First-principles data

With DFT (r2SCAN), we obtain for interstitial H diffusion in Mo3Al (Pm-3n) (at the highest-energy saddle point for 3D diffusion, H coordinated by 1 Al and 3 Mo) a shortest H-Al distance of 1.74 Å, a shortest H-Mo distance of 1.75 Å, a distance of H from the nearest ideal Al site of 1.62 Å and a length of H's hop of 1.22 Å.

Calculations on the hcp Ru(0001) / melt-quenched W2N (thickness ≈ 10 Å) / hcp Ru(0001) trilayer (lowest total energy among 3 small samples, stack order bottom → top, close-packed rows aligned parallel) with r2SCAN + Landauer transport (remark: this method missed its lab check on sharp joins of pure metals; a learned potential made the glass) yield a specific resistance of 2.92 fΩ m², a mean electron reflection probability of 83.2 % and a Landauer conductance per area of 0.2846 ×10¹⁵ S/m².

Calculations on Lu-doped wurtzite GaN with Lu on 25% of cation sites (stress-free, Ga36Lu12N48 SQS supercell, one configuration, monodomain) with hybrid DFT (HSE06) (remark: the same calculation in r2SCAN+rVV10 missed its lab check) yield a piezoelectric constant d33 of 9.3 pm/V, a piezoelectric constant d31 of -3.9 pm/V, a piezoelectric constant d15 of -3.5 pm/V and a piezoelectric constant d33,f of a clamped film (along c) of 5.82 pm/V.

Calculations on the EI fragmentation OsF + e⁻ → F⁺ + Os + 2e⁻ in the gas phase with CCSD(T)//ωB97X-D3(BJ) (remark: not checked against measurements; includes a large, rough spin-orbit shift) yield a thermochemical threshold energy at 0 K of 21.57 eV.

Calculations on an O atom (bonded to 2 Ga and 1 Zn at 1.84 to 2.06 Å) in amorphous 1:4:1 indium-gallium-zinc oxide (defect-free quenched configuration #1) with LAK on r2SCAN geometries (remark: such values missed their lab check; a learned potential made the glass) yield a quadrupole coupling C_Q of ¹⁷O of 5.66 MHz.

With r2SCAN+rVV10, we obtain for initially bare Al(111), after adsorbing 1.2 S per nm² (0.83 nm² cell) (remark: this method missed its lab check on level shifts) a work function of 4.32 eV and a change in work function from the unmodified surface of 0.13 eV.

With PBEsol on r2SCAN+rVV10 geometries, we obtain for an unsupported (100) nanosheet comprising 4 cationic layers of t-HfO2 (P42/nmc) (clean slab, indexed to a 3.6 × 3.6 × 5.2 Å bulk cell) (remark: not checked against measurements) an energy of the crystal that it was cut from relative to the bulk monoclinic (P21/c) phase of 134.8 meV per cation.

With r2SCAN-D4//ωB97X-D3(BJ), we obtain for gaseous Mo(C4H6) (name: (butadiene)molybdenum) (remark: a ground state's spin is unsure) an electronic energy of the quintet relative to the triplet of -0.14 eV.

Calculations on *CH2CO → *CH2C + *O over Rh(111) with non-spin-polarized r2SCAN+rVV10//rev-vdW-DF2 in VASP (remark: the same calculation in rev-vdW-DF2 missed its lab check; these minima needn't be the lowest) yield a forward barrier from the local minimum just before the transition state of 1.394 eV and a reverse barrier from the local minimum just after the transition state of 1.435 eV.

With PBEsol + Boltzmann transport with a constant mean free path, we obtain for RuSn2 (I4/mcm) (r2SCAN structure) (remark: the same calculation in r2SCAN missed its lab check; a component's sign depends on the scattering that is assumed) an ordinary weak-field Hall coefficient at 295 K (negative if electron-like) (field along a) of 1.12 ×10⁻¹⁰ m³/C, an ordinary weak-field Hall coefficient at 295 K (negative if electron-like) (field along c) of 1.53 ×10⁻¹⁰ m³/C and an ordinary weak-field Hall coefficient at 295 K (negative if electron-like) (averaged over directions) of 1.26 ×10⁻¹⁰ m³/C.

With LC-ωPBE-D3(BJ)/SMD//B3LYP-D4 with no outer waters and a literature proton hydration energy, we obtain for the formation of neutral [In(C2O4)(OH)(H2O)3] and H⁺ from the [In(C2O4)(H2O)4]⁺ cation in water (ligand, in any protonation state: oxalate) (remark: the same calculation in ωB97M-V/SMD missed its lab check; the method's mean absolute error on like measurements is 4.1 log units) a pKa at 25 °C of 2.3.

Calculations on the reaction Ir(MeCp)(chd)* + O* → Ir(cyclo[CH2CHCHCHCHCH])(MeCp)* + OH* on Ir(211) (chd: 1,3-cyclohexadiene) with RPBE//rev-vdW-DF2 (remark: a much lower path may exist) yield an activation barrier from the separately adsorbed reactants of 2.12 eV.

Calculations on a parallel bilayer of WS2 in AbA BcB stacking (sites lettered from the bottom, anions in capitals, in an applied vertical field D/ε0, positive upward, atoms held fixed, steps are vacuum above minus below, without the applied field's own drop) with DFT (LDA) (remark: not checked against measurements) yield an electrostatic potential step at -2 V/nm of -2145.4 mV, an electrostatic potential step at -1 V/nm of -1112.8 mV, an electrostatic potential step at -0.4 V/nm of -493.4 mV, an electrostatic potential step at 0 V/nm of -80.3 mV, an electrostatic potential step at 0.4 V/nm of 332.7 mV and an electrostatic potential step at 1 V/nm of 952.1 mV.

Calculations on the gas-phase reaction SiF2 → SiF + F with CCSD(T)//PBE0-D3(BJ) yield a bond dissociation enthalpy at 298 K of 640.8 kJ/mol.

With HSE06+rVV10 on r2SCAN+rVV10 geometries, we obtain for one Rh atom on free-standing monolayer 1T-PtSe2 with one Se vacancy in the upper face (remark: not checked against measurements; from below, a trap on the path costs more to leave) a barrier to pass through the sheet from where it lands (from above) of 2.44 eV and a barrier to pass through the sheet from where it lands (from below) of 0.98 eV.

With ωB97M-V//ωB97X-D3(BJ), we obtain for the gas-phase dissociative ionization e⁻ + Sn(allyl) → Sn⁺ + allyl + 2 e⁻ (remark: not checked against measurements) a thermochemical threshold energy at 0 K of 9.04 eV.

With DFT (r2SCAN), we obtain for Sn on As's site in zinc-blende AlAs (F-43m) (remark: this charge state isn't settled) a Bader charge of the Sn atom (defect charge +1) of -1.40 e.

Calculations on D019 Mg0.25Cd0.75 (r2SCAN-optimized geometry) with LAK + Boltzmann transport with a constant mean free path (remark: not checked against measurements) yield a transverse orbital magnetoresistance Δρ/ρ (averaged over three axes, with field times mean free path at 100 T nm) of 5.2 %, a transverse orbital magnetoresistance Δρ/ρ (averaged over three axes, with field times mean free path at 1000 T nm) of 100 %, a longitudinal orbital magnetoresistance Δρ/ρ (averaged over three axes, with field times mean free path at 100 T nm) of 2.8 % and a longitudinal orbital magnetoresistance Δρ/ρ (averaged over three axes, with field times mean free path at 1000 T nm) of 36 %.

With LAK on r2SCAN geometries, we obtain for a Zn atom (bonded to 4 O; 3.20 Å from the defect) at an O vacancy holding one H (charge +1; as H on metal; the missing O was bonded to 4 Zn; nearest metals Zn at 1.8 Å, Zn at 2.0 Å, Zn at 2.5 Å, Zn at 3.0 Å and Ga at 3.0 Å) in amorphous gallium zinc oxide with an atomic Ga:Zn ratio of 1:2 (remark: such values missed their lab check; a learned potential made the glass) a quadrupole coupling C_Q of ⁶⁷Zn of 25.6 MHz.

Calculations on an unsupported w-ZnO(10-10) film (P6_3mc, 5 cation layers) (clean surface) with r2SCAN+rVV10 (remark: not checked against measurements) yield an effective coordination number in cation layer 1 (counted from the surface, mean of both faces) of 3.4, an effective coordination number in cation layer 2 (counted from the surface, mean of both faces) of 4.0 and an effective coordination number in cation layer 3 (counted from the surface, mean of both faces) of 4.0.

Calculations on CH3C(CH2)CH3 on Si-terminated tetragonal WSi2(112) with detailed balance with unit sticking on optB88-vdW//rev-vdW-DF2 (remark: the same calculation in rev-vdW-DF2 missed its lab check on binding energies) yield a log10 of the desorption rate constant in s⁻¹ (200 °C) of 5.2, a log10 of the desorption rate constant in s⁻¹ (300 °C) of 7.4 and a log10 of the desorption rate constant in s⁻¹ (400 °C) of 8.9.

With HSE06 on r2SCAN geometries, we obtain for an O vacancy (charge +1; the missing O was bonded to 1 In, 2 Ga and 1 Zn; nearest metals Ga at 1.8 Å, Ga at 1.9 Å, In at 2.2 Å, Zn at 2.2 Å and In at 3.7 Å) in amorphous 2:1:1 indium-gallium-zinc oxide (remark: not checked against measurements; a learned potential made the glass; this form is never the stable one in HSE06) a standard deviation of the whole ESR pattern from In, Ga and H hyperfine splittings of 82.2 mT, a standard deviation of the whole ESR pattern from In, Ga and H hyperfine splittings (without the nucleus that adds most) of 31.8 mT and a participation ratio of the spin (as a share of a cell of about 170 atoms) of 0.082.

Calculations on P on O's site in alpha-Al2O3 (R-3c) (in its lowest form at each charge) with DFT (r2SCAN) (remark: not checked against measurements) yield a transition level above valence band (0/-1) of 3.68 eV, a pressure coefficient of the transition level's height above the valence band (0/-1) of 18 meV/GPa and a pressure coefficient of the transition level's depth below the conduction band (0/-1) of 32 meV/GPa.

With r2SCAN+rVV10, we obtain for Hf0.5Zr0.5O2:Ca (Pca2₁, 3.12% cation-site substitution, 1.56% of O sites vacant for charge balance) (film orientation (001), biaxial strain -3%, alloy model: one Zr16Hf15CaO63 SQS, domain state: single, tensor axes: 1 = long axis, 3 = P direction from the fluorite reference) (remark: not checked against measurements; functionals disagree widely) a piezoelectric constant e33 of -0.49 C/m².

Calculations on polar orthorhombic (Pca21) ZrO2 with La on 6.25% of the cation sites, compensating vacancies on 1.56% of the O sites and uncompensated vacancies on 3.12% of the O sites (stress-free, one quasi-random Zr30La2O61 cell, single domain, axis 1 the long one and 3 along the polarization as counted from fluorite) with hybrid DFT (HSE06) (remark: not checked against measurements) yield an elastic constant C44 of 83 GPa, an elastic constant C55 of 69 GPa and an elastic constant C66 of 102 GPa.

With r2SCAN+rVV10, we obtain for the etch step (*Ge)2(*GeH)GeF + HF(g) + H2O(g) → (*Ge)(*GeH)GeF2 + *GeH + H2O(g) (HF breaking the Ge-Ge back bond, with H2O as the proton's relay) on hydrogen-passivated Ge(100)-2×1 surface with one hydrogen atom on each dimer atom (periodic slab with a lateral area of 1.28 nm²) (remark: not checked against measurements) a co-adsorption energy of both molecules before reaction (negative if bound) of -1.12 eV, a reaction energy (from the separated reactants to the separated products) of 0.00 eV, a reaction energy (from the separated reactants to the adsorbed products, before desorption) of -0.49 eV and a desorption energy of the gaseous product of 0.49 eV.

With DFT (r2SCAN), we obtain for Ti_i in β-trisilicon tetranitride (ground-state configuration in each charge state) (remark: the supercell may bias an open shell's anisotropy; not checked against measurements) a lowest principal value of the elastic dipole (positive if it expands the crystal) (charge +2, Fermi level at the valence band top) of 1.8 eV, a middle principal value of the elastic dipole (positive if it expands the crystal) (charge +2, Fermi level at the valence band top) of 5.8 eV and a highest principal value of the elastic dipole (positive if it expands the crystal) (charge +2, Fermi level at the valence band top) of 5.8 eV.

With PBEsol + Boltzmann transport with a constant mean free path, we obtain for YRuB2 (Pnma) (r2SCAN-relaxed structure, b < a < c) (remark: not checked against measurements) a transverse orbital magnetoresistance Δρ/ρ (averaged over three axes, with field times mean free path at 100 T nm) of 2.2 %, a transverse orbital magnetoresistance Δρ/ρ (averaged over three axes, with field times mean free path at 1000 T nm) of 64 %, a longitudinal orbital magnetoresistance Δρ/ρ (averaged over three axes, with field times mean free path at 100 T nm) of 1.1 % and a longitudinal orbital magnetoresistance Δρ/ρ (averaged over three axes, with field times mean free path at 1000 T nm) of 21 %.

With CCSD(T)//ωB97X-D3(BJ), we obtain for the gas-phase dissociative ionization e⁻ + SiMe(OH) → Si(OH)⁺ + CH3 + 2 e⁻ (remark: not checked against measurements) a thermochemical threshold energy at 0 K of 9.78 eV.

With r2SCAN+rVV10, we obtain for RuO4 adsorbed on a full inhibitor layer of benzaldehyde (bound by benzaldehyde → C7H5O* + ½ H2; 2.5 per nm²), less one molecule per cell, on pristine Ru(0001) (lateral cell area: 1.57 nm²) (remark: not checked against measurements; the adsorbed precursor has a lower state, perhaps behind a barrier) a molecular adsorption energy (negative if bound) of -4.51 eV.

Calculations on a Si dangling bond (backed by three C) near the interface of nitrided SiO2 on the polar faces of 4H-SiC (0.7 Å into the 4H-SiC from interface 1, the Si face, (0001), of 4H-SiC against nitrided SiO2, total charge 0, reaction: Si• + H2 → Si-H + H) with RPBE (remark: one path at one site in one model; the end was held apart, and is no minimum; a doubtful saddle; no saddle lies above both ends; the same calculation in HSE06 missed its lab check) yield a reverse barrier of 0.00 eV.

Calculations on the ligand transfer F* + BCl3 → Cl* + BFCl2, which hands Cl to a top Sn atom (originally bonded to 5 O and 1 F) on fluorinated rutile SnO2(110), with 9.3 F per nm² (1.29 nm² cell) with transition-state theory on HSE06-D3(BJ)//r2SCAN+rVV10 (remark: r2SCAN+rVV10 missed its lab check on barriers; its electronic state is in doubt; sensitive to the slab's thickness) yield a log10 of the rate of crossing the barrier in s⁻¹ (from the gas at 1 Torr, per free site, 150 °C) of -2.5, a log10 of the rate of crossing the barrier in s⁻¹ (from the gas at 1 Torr, per free site, 250 °C) of -1.9, a log10 of the rate of crossing the barrier in s⁻¹ (from the gas at 1 Torr, per free site, 350 °C) of -1.4, a log10 of the rate constant of crossing the barrier in s⁻¹ (from the adsorbed state, 150 °C) of 3.6, a log10 of the rate constant of crossing the barrier in s⁻¹ (from the adsorbed state, 250 °C) of 5.1 and a log10 of the rate constant of crossing the barrier in s⁻¹ (from the adsorbed state, 350 °C) of 6.1.